| Formula | Symmetry | Case | Method | Remark | Result | experiment |
|---|---|---|---|---|---|---|
| In1 P1 | - | +1.5% biaxial strain parallel to (001) | DFT-PBEsol | - | CBM effective mass 0.04 m0 | unstrained In1 P1 (F-43m): electron mass = 0.077 m_e (at Γ) |
| Li1 Lu1 | Pm$\bar{3}$m, No. 221 | at the lattice parameters of LuAu | DFT-r2SCAN | doubtful | shear sound speed (polycrystalline) 1.941 km s⁻¹; Θ$_D$ (elastic) 231.1 K | - |
| ordered In$_{0.5}$Ga$_{0.5}$N | P$\bar{4}$m2, No. 115 | - | DFT-PBEsol | - | c$_{33}$ 220.1 GPa; c$_{44}$ 104.5 GPa; Poisson's ratio (Voigt–Reuss–Hill average) 0.300; empirical-model Hv 11.07 GPa; polycrystalline longitudinal sound velocity 6.216 km s⁻¹; shear sound speed (polycrystalline) 3.322 km s⁻¹ | - |
| Cu1 O2 Y1 | R$\bar{3}$m, No. 166 | at the lattice parameters of LaCuO$_2$ | DFT-PBEsol | doubtful | CBM effective mass 0.78 m0 | - |
| CaC6 | Pm-3m | - | MACE-MPA-0 (machine-learned potential) | - | volume 7.2 Å³/atom | - |
| 2H-SnS$_2$ | - | pressurized to 1.5 GPa | PBE+D3(BJ) | - | lowest zone-centre optic mode frequency (negative when imaginary) 207.1 cm⁻¹ | - |
| Sc4SeN3 | Pm-3m | - | DFT-PBEsol | - | volume 13.3 Å³/atom | - |
| Te1 Zn1 | - | pressurized to 2 GPa | DFT-PBEsol | - | calculated E$_g$ (direct) 1.433 eV | Te1 Zn1 (F-43m) at ambient pressure: band gap = 2.3 eV (300 K) |
| GeSiC2 | P-4m2 | - | DFT (LDA) | - | volume 10.7 Å³/atom | - |
| rosiaite (PbSb$_2$O$_6$) | - | - | DFT-PBEsol | - | ΔH$_f$ -1.52 eV per atom | - |
| C15 KBi$_2$ | - | - | SCAN | doubtful | electronic DOS in a window of about ±0.2 eV centered on the Fermi energy 0.276 states/eV per atom | - |
| Si2 Ta1 Ti1 | P4/mmm, No. 123 | - | DFT (LDA) | - | ΔH$_f$ -0.37 eV per atom | - |
| Zn3HgTe4 | P-43m | - | PBEsol+D3(BJ) | - | calculated band gap E$_g$ 0.69 eV | - |
| CaGa2 | R-3m | - | DFT-PBEsol | - | electronic DOS in a window of about ±0.2 eV centered on the Fermi energy 0.499 states/eV per atom; average band velocity magnitude at E$_F$ 6.795 10⁵ m/s; directionally averaged bare plasma frequency 5.731 eV; c-axis Drude plasma frequency 4.015 eV; ρ$_{0λ}$ averaged over transport directions 12.83 10⁻¹⁶ Ω m²; ρλ figure of merit for basal-plane transport 10.50 10⁻¹⁶ Ω m² | - |
| Be2C | Fm-3m | -1.5% biaxial strain in the (001) plane | PET-OMat-S (machine-learned potential) | - | energy difference ΔE with respect to the unstrained lattice 5.699 meV atom⁻¹; average in-plane stress (σ$_{xx}$ + σ$_{yy}$)/2 (tensile > 0) -8.942 GPa | - |
| magnesite (MgCO3) | R-3c | +1% biaxial strain in the (0001) plane | PBE+D4 | - | calculated band gap E$_g$ 4.99 eV | - |